Calculated properties

Within r²SCAN, the (210) surface of Tl-1201 (TlSr2CuO5) (space group P4/mmm) is found to have a γ_surf of 1.0 J m-2.
Within r2SCAN+U, α-Co2P2O7 (space group P21/c) is found to have a crystallographic density Dx of 3.98 g/cm^3 and an E_compound − E_competing phases of -14 meV per atom.
Within r2SCAN+U, SrCu3Sn4O12 (space group Im-3) is found to have a crystallographic density Dx of 6.88 g/cm^3 and an E_compound − E_competing phases of 10 meV per atom.
The (1-22) surface of P4O7Se (space group P-1) was studied in r2SCAN+rVV10, where its γ_surf equals 0.1 J m-2.
Within r2SCAN+rVV10, chalcopyrite SnMgP2 is found to have a cell volume per atom of 25 Å^3/atom.
NiDy3Si2 (space group Pnma) was studied in PBEsol+DMFT at 600 K with a fixed double counting, paramagnetic (remark: 4f levels left out; 4f moments left out), where its PM-state E_gap (DMFT) equals 0.0 eV, its DFT+DMFT mass enhancement factor equals 1.03, its DMFT Sommerfeld coefficient per mole of formula units equals 11.3 mJ/(mol K²), its DMFT local moment μ_loc (instantaneous) equals 1.019 Bohr magnetons and its long-time μ_loc (DMFT) equals 0.03 Bohr magnetons.
Mg4Na3KF12 (space group Pm) was studied in HSE, where its theoretical band gap Eg equals 9.1 eV.
Within r2SCAN+U+rVV10, Ba2FeO3Br (space group P4/nmm) is found to have a bulk modulus B of 59 GPa.